{"formula": "trigonal AuCu2Sn3", "sg": "P-3m1", "case": "Au_i^{0} center, 36-site supercell, all Δμ = 0 relative to the elemental phases", "xc": "r2SCAN+D3(BJ)-ATM", "E_f [eV]": 0.55}
{"formula": "hexagonal Ge2Mn6P(10-10) surface", "sg": "P-62m", "case": "16.4 Å thick", "xc": "r2SCAN", "work function φ [eV]": 4.28}
{"formula": "monoclinic Al4GaIn5P6Sb4", "sg": "Cm", "xc": "r2SCAN", "E_form [eV/atom]": -0.31}
{"formula": "monoclinic Ag2La2Sn3", "sg": "P21/m", "case": "V_La^{0} center (12-fold site), 28-site supercell, all Δμ = 0 relative to the elemental phases", "xc": "PBEsol", "E_f [eV]": 3.45}
{"formula": "Ti3Ru2Fe", "sg": "P4/mmm", "case": "Mn substituting for Ru, 25% Mn", "xc": "SCAN+rVV10", "remark": "doubtful: the average over energy may be far from the value at the Fermi level itself, and can even change the other way", "density of electronic states g(E) within roughly 0.4 eV on either side of the Fermi level [states/eV per atom]": 0.310}
{"formula": "alpha-PbCl2-type F2Mn(010) surface", "case": "10.5 Å thick", "xc": "HSE06", "remark": "not the ground state", "magnetic moment per atom [μ_B/atom]": 1.67}
{"formula": "tetragonal AsSbU", "sg": "P4/nmm", "case": "Sn_As center, 1/8 substitution", "xc": "SevenNet-l3i5 (machine-learned potential)", "substitution energy [eV]": 2.06}
{"formula": "monoclinic Cu3Pd4Sn2", "sg": "C2/m", "xc": "HSE06", "K_0 [GPa]": 144}
{"formula": "SrFe2In3", "sg": "Cmcm", "case": "Cd substituting for In (8-fold site), 1 in 12", "xc": "PBEsol+DMFT", "remark": "not the ground state", "maximum dynamically screened moment of a d shell in the paramagnetic state [Bohr magnetons]": 2.325, "largest instantaneous d-shell magnetic moment [Bohr magnetons]": 2.594}
{"formula": "monoclinic Fe2MnNi3(100) surface", "sg": "C2/m", "case": "14.9 Å thick", "xc": "r2SCAN", "density of electronic states g(E) within roughly 0.2 eV on either side of the Fermi level [states/eV per atom]": 0.863, "spin polarisation near the Fermi level [%]": -64.57, "largest local magnetic moment (spin contribution) [Bohr magnetons]": 3.678}
{"formula": "monoclinic Bi2Sb4SeTe8", "sg": "C2/m", "case": "2D form, 1-layer", "xc": "LDA", "conduction band minimum below the vacuum level [eV]": 4.60}
{"formula": "triclinic ClHgTe", "sg": "P-1", "case": "2D form, number of layers: 2", "xc": "PET-OMAD-S+D3(BJ) (machine-learned potential)", "cleavage energy E_cl [J/m^2]": 0.59}
{"formula": "monoclinic CuGa5Pd6(001) surface", "sg": "P2/m", "case": "18.4 Å thick", "xc": "HSE12s", "calculated energy band gap [eV]": 0.00}
{"formula": "chalcopyrite AlCuTe2", "xc": "BEEF-vdW", "C44 [GPa]": 31.23, "Hill-averaged Poisson ratio": 0.289, "longitudinal acoustic velocity (polycrystalline average) [km/s]": 3.938, "polycrystalline transverse sound velocity [km/s]": 2.146, "Debye temperature from elastic constants [K]": 232.8, "lab value": "Debye temperature = 303 K (chalcopyrite)"}
{"formula": "rhombohedral In3MgPd3", "sg": "R-3m", "case": "Ga_In center, 1/12 substitution", "xc": "TM", "density of electronic states g(E) within roughly 0.4 eV on either side of the Fermi level [states/eV per atom]": 0.405}
{"formula": "tetragonal AgAl2Zr2(100) surface", "sg": "P4/mbm", "case": "6.6 Å thick", "xc": "r2SCAN", "work function φ [eV]": 3.76}
{"formula": "tetragonal GaPt4Sn", "sg": "P4/mmm", "case": "Pt_Ga^{0} center, 24-site supercell, all Δμ = 0 relative to the elemental phases", "xc": "r2SCAN", "E_f [eV]": 2.97}
{"formula": "Mg2La2Sb2N", "sg": "I4/mmm", "case": "(001) surface, 8.0 Å film", "xc": "HSE06", "calculated energy band gap [eV]": 0.00}
{"formula": "LuAu4", "sg": "I4/m", "xc": "HSE06", "remark": "doubtful: it includes the strain energy of another functional's geometry", "E_form [eV/atom]": -0.60}
{"formula": "Ag2Mg3Rh", "case": "(101)-oriented film, roughly 9 angstroms thick, using the ordered phase's crystallographic axes, outermost silver atoms replaced by cadmium", "xc": "PBEsol", "remark": "doubtful", "density of electronic states g(E) within roughly 0.2 eV on either side of the Fermi level [states/eV per atom]": 0.429}
{"formula": "Ag15In4Sn", "sg": "P4/mmm", "case": "neutral In vacancy (site 2 of 2), 40-atom cell, from the pure elements", "xc": "LDA", "remark": "doubtful: it includes the strain energy of another functional's geometry", "E_f [eV]": 1.66}
{"formula": "In5P2Sb3", "sg": "Cm", "case": "neutral Sb-on-In antisite (site 3 of 5), 40-atom cell", "xc": "HSE06", "remark": "doubtful", "total spin moment per cell [Bohr magnetons]": 0.500, "largest local magnetic moment (spin contribution) [Bohr magnetons]": 0.073}
{"formula": "orthorhombic AlIn2N6Sc3", "sg": "Amm2", "case": "Pb_In center (site 2 of 2), x_Pb = 8.33%", "xc": "r2SCAN+rVV10", "calculated maximum bandgap in the neighbourhood of the Fermi energy [eV]": 1.336, "calculated E_gap (HOMO-LUMO) [eV]": 0.000}
{"formula": "Hf2Co7NiGa6", "sg": "Fmm2", "xc": "r2SCAN", "mean interatomic distance between nickel and its 14 nearest neighbouring atoms [Å]": 2.705}